DFT results

Compound	Space group	Case	Method	CBM depth below vacuum [eV]
Al$_2$SiTe(110) slab	I$\bar{4}$2d, tetragonal	6.3 Å thick	mBEEF	5.14
Al$_2$NP(110) slab	Pmc2$_1$, orthorhombic	6.0 Å thick	HISS	2.95
Sr$_2$ScO$_3$Cl(100) slab	P4/nmm, tetragonal	6.1 Å thick	GGA-PBEsol	1.75
Pb$_2$Cd$_2$SnSe$_5$(11$\bar{2}$0) slab	R$\bar{3}$m, rhombohedral	8.4 Å thick	r2SCAN meta-GGA	3.64
MgCd$_3$Zn$_2$S$_6$	-	thin film exposing the (10$\bar{1}$0) face, approximately 12 Å in thickness, {11-20}-oriented in the parent hexagonal frame, oxygen in place of the outermost sulfur	GGA-PBEsol	4.11
FrTlCl$_3$(110) slab	Fm$\bar{3}$m, cubic	11.7 Å thick	r²SCAN+D4	5.00
RbNaO(100) slab	P4/nmm, tetragonal	8.1 Å thick	WC	1.24
BaCaZnP$_2$(100) slab	Cmc2$_1$, orthorhombic	8.3 Å thick	optB88-vdW	2.87
BeZn$_3$Se$_4$(11$\bar{2}$0) slab	R3m, rhombohedral	7.8 Å thick	r2SCAN meta-GGA	3.31
CuGaOS	P21/c	(001) surface, 14.7 Å film	HSEsol	3.86
In$_4$Se$_3$S	P2/m, monoclinic	atomically thin sheet, 2-layer stack	HSE06+D3	4.28
BaSn$_2$Te$_3$(010) slab	P$\bar{1}$, triclinic	14.0 Å thick	HSE06 hybrid DFT	4.37
Cd$_4$HgS$_3$Te$_2$(010) slab	Cm, monoclinic	6.5 Å thick	GGA-PBEsol	4.02
CdHg$_2$S$_3$(100) slab	Cmc2$_1$, orthorhombic	18.6 Å thick	HISS+SOC	4.01
YWN$_3$(010) slab	Ama2, orthorhombic	14.5 Å thick	HSE06 hybrid DFT	2.80
NaAlP$_2$Se$_6$	C2, monoclinic	atomically thin sheet, 3-layer stack	HSE12	3.56